Computed values

Compound, Symmetry, Case, Theory, Result, measured
TaCu₃Te₂S₂ (110) surface, "Cmm2, No. 35", -, r2SCAN, valence band maximum below the vacuum level 4.62 eV, -
Cu₂Pd₃ (105) surface, "P4/mmm, No. 123", -, the study of adsorption in HSE06+D4 (starting from r2SCAN's structures), H adsorption energy (HSE06+D4) -0.77 eV; E_ads of CO (HSE06+D4) -2.22 eV; HSE06-D4 adsorption energy of H relative to that of CO 1.45 eV, -
Ca₂Ba₂P₂O, "I4/mmm, No. 139", -, r2SCAN+rVV10, heat of formation -1.94 eV per atom, -
InBiTe₂, "R-3m, No. 166", -, r2SCAN+rVV10, rigidity modulus 25 GPa; Young's modulus E 61 GPa, -
Ni₄La₂GeSb₃ (112) surface, "P-4m2, No. 115", -, the study of adsorption in HSE06+D4 (starting from r2SCAN's structures), H adsorption energy (HSE06+D4) -0.43 eV; E_ads of CO (HSE06+D4) -1.86 eV; HSE06-D4 adsorption energy of H relative to that of CO 1.42 eV, -
magnesium indium sulfide (MgIn₂S₄), "P4₁22, No. 91", -, r2SCAN, hydrogenic acceptor binding energy 121.4 meV; effective acceptor Bohr radius aA 4.8 Å; hydrogenic donor ionization energy ED 16.1 meV; donor Bohr radius 35.8 Å; static permittivity εs in the screened Coulomb potential of a point charge 12.5, -
Mn₉Zn₃O₁₆, "P-4m2, No. 115", -, HSE06, calculated min. direct gap 2.92 eV; crystallographic density Dx 5.14 g/cm^3; decomposition energy ΔEd (compound minus competing phases) 1 meV/atom, -
Hf3CoGe3, C2/m, "(001) surface, no spin", r2SCAN, surface energy 1.56 J/m², -
Cu₄Mg₉, "I4/mmm, No. 139", -, r2SCAN, volume per atom 17.9 Å^3/atom, -
SnHgAg₂TeSe₃, "Cm, No. 8", -, HSE06+D3, calculated min. direct gap 0.36 eV; calculated band-gap energy (incl. SOC) 0.29 eV; crystallographic density Dx 6.65 g/cm^3; decomposition energy ΔEd (compound minus competing phases) 45 meV/atom, -
Sn₂AgCoSc₂, "P2₁/m, No. 11", -, r2SCAN+rVV10, calculated band gap 0.00 eV, -
bismuth tantalate (BiTaO₄), "Pnna, No. 52", -, HSE06+D3, net magnetization 0.00 μB/atom, -
Zn16Ge8Si7BN32, P1, -, r2SCANh, volume per atom 10.6 Å^3/atom, -
Ca2Pt3Si, R-3m, -, r2SCANh, net magnetization 0.00 μB/atom, -
half-Heusler lanthanum platinum bismuthide (210) surface, -, -, r2SCAN+rVV10, surface energy 1.14 J/m², -
HgAg₂GeTe₄ (110) surface, "I-4, No. 82", -, r2SCAN, surface energy 0.30 J/m², -
Mg₂LaSi₂, "P4/mmm, No. 123", -, r2SCAN, net magnetization 0.00 μB/atom, -
molybdenum sulfide selenide (MoSeS), "P-3m1, No. 164", Ru substituting for Mo, the study of a defect in HSE06 (with r2SCAN+rVV10's lattice and size correction), HSE06 donor charge transition level below the conduction band minimum 1.05 eV; defect acceptor ionization energy EA − EV calculated with HSE06 1.10 eV; HSE06 energy separation between the deepest defect level and the nearest band edge 0.26 eV, -
Fe2MnSi, Fm-3m, (100) surface, r2SCAN, surface energy 2.23 J/m², -
B19 IrMo (011) surface, -, -, r2SCAN, surface energy 2.92 J/m², -
gadolinium chromite (GdCrO₃), "Pnma, No. 62", -, r2SCAN, heat of formation -3.15 eV per atom, -
Cu₄CaP₂ (111) surface, "P4₂/mnm, No. 136", -, r2SCAN, surface energy 1.04 J/m², -
CsNa2AuS2, Pnnm, -, G0W0 with spin-orbit coupling, calculated band gap 3.83 eV, -
Tb₃NS₃, "Pnma, No. 62", -, HSE06, crystallographic density Dx 6.57 g/cm^3; decomposition energy ΔEd (compound minus competing phases) 7 meV/atom, -
IrGeAs (100) surface, "P2₁/c, No. 14", -, r2SCAN, energy of oxygen adsorption with the regularized-restored SCAN (r²SCAN) functional 0.75 eV; energy of nitrogen adsorption with the regularized-restored SCAN (r²SCAN) functional 1.14 eV; difference in adsorption energies (N minus O) at the r²SCAN level 0.395 eV, -
AuPdY (130) surface, "Cmcm, No. 63", -, r2SCAN, surface energy 1.03 J/m², -
Sm2In3Sn3, Pmmm, -, r2SCAN+rVV10, rigidity modulus 24 GPa; Young's modulus E 64 GPa, -
γ-indium(III) selenide, -, -, r2SCAN+rVV10, electron DOS mass 0.15 m_0; hole DOS mass 2.29 m_0; minimum interband spacing to the next-higher band over near-edge electron states 0.52 eV; electron effective mass in the lightest direction 0.15 m_0; maximum directional electron effective mass 0.18 m_0; abs(Ec↑ − Ec↓) 0.00 eV, In2Se3 (phase not stated): electron mass = 0.24 m_e
In₂SeS, "Pmn2₁, No. 31", "neutral Se vacancy, Se-rich", r2SCAN+rVV10, formation enthalpy 2.50 eV, -
AlIn₃P₄, "P-43m, No. 215", Fe substituting for Al, "r2SCAN, against HSE06's band edges", energy of the defect's acceptor level (E_VBM = 0) 1.08 eV; deepest defect level measured from the nearest band edge 0.92 eV, -
Pt₁₆Y₁₅SrP₁₆, "Fmm2, No. 42", -, r2SCAN, incompressibility 134 GPa, -
Ti₃Ba₄O₁₀, "Fmm2, No. 42", -, "the study of doping limits (r2SCAN, against HSE06's band edges)", EC − EF at the n-type doping limit -0.71 eV; p-type doping limit above the VBM 1.13 eV; lower of the n-type and p-type doping limits -0.71 eV, -